Calculations on orthorhombic Ti2NbTaSi8 (No. 25) with revTPSS yield a calculated band gap of 0.0 eV. Calculations on rhombohedral CdSnPSb (No. 160) with SevenNet-0 (machine-learned potential) yield a volume of 31 Å³/atom. Calculations on monoclinic Ge2SiN4 (No. 6) (+2.4% shear deformation between [001] and [010]) with DFT (PBEsol) (remark: doubtful) yield a hole mass (harmonic mean over directions) of 5.697 m_e. Calculations on PbTiSb2 (R3m) (-1.2% uniaxial strain along [0001]) with vdW-DF-cx yield a volume of 36 Å³/atom. With DFT (PBE), we obtain for orthorhombic AlNbO4 (aluminum niobate) (No. 51) (remark: doubtful) a hole mass (harmonic mean over directions) of 3.760 m_e. Calculations on InCuO (P2/c) (+3% uniaxial strain along [100]) with DFT (PBEsol) yield a volume of 17 Å³/atom. Calculations on a freestanding sheet of AgBr (silver bromide) with HSE06 hybrid DFT yield a calculated smallest direct gap of 3.013 eV. With r²SCAN+D3(BJ), we obtain for hexagonal BiNbC2 (No. 186) a lattice constant a of 3.463 Å, a lattice constant c of 14.70 Å, a density of 7.089 g/cm³ and a mean distance to the nearest neighbour of 2.120 Å.